Computed values

ωB97M-V/C-PCM//B3LYP-D4 run on the aqueous cleavage of the Si-O bond of Si(OH)F2-OH by HF2⁻, 3 further explicit waters, etchant at 1 mol/L, associative path (remark: this method missed its lab check) finished: Gibbs energy barrier at 25 °C (largest rise from the reactants or any minimum reached first) = 28.1 kJ/mol, log10 of the Eyring rate per bond in s⁻¹ (25 °C, 1 mol/L of etchant) = 7.9
LAK on r²SCAN geometries run on amorphous In-Ga-O with In:Ga = 1:2, O atom (bonded to 3 Ga at 1.86 to 1.96 Å), no defects, quench #8 (remark: such values missed their lab check; a learned potential made the glass) finished: quadrupole coupling C_Q of ¹⁷O = 3.72 MHz
r²SCAN ΔSCF on HSE06 geometries run on a-ZrO2/a-Al2O3 stack, O atom (bonded to 3 Zr at 2.02 to 2.15 Å; 2.8 Å from the defect's centre; 4.3 Å into the amorphous ZrO2 from the interface) at an O vacancy (charge +2; 5.6 Å into the amorphous ZrO2 from the interface) in a stack (remark: atoms' shifts narrowly missed their lab check; one small model of the interface; includes a wider rearrangement of the stack) finished: core-level O 1s binding-energy shift (relative to the same atom without the defect) = 0.42 eV
r²SCAN ΔSCF run on aluminum arsenide AlAs, pair made of C at the As position and Te at the As position, charge 0, atom: Al with 1 C at 1.99 Å, 2 As at 2.50 Å and 1 Te at 2.77 Å, 2.0 Å from the defect (remark: such values missed their lab check, which had only other elements; one k-point can split like atoms by about 0.3 eV) finished: core-level Al 2p binding-energy shift (relative to the perfect crystal) = 0.27 eV, initial-state part of the Al 2p shift (relative to the perfect crystal) = 0.15 eV, final-state (screening) part of the Al 2p shift (relative to the perfect crystal) = 0.12 eV